DFT results

revPBE predicts that Si$_{5}$GeC$_{6}$ (space group P31m) (remark: doubtful: it includes the strain energy of another functional's geometry) has an enthalpy of mixing ΔH$_{mix}$ from the P$\bar{6}$m2 end members GeC and SiC of 1.876 meV per atom.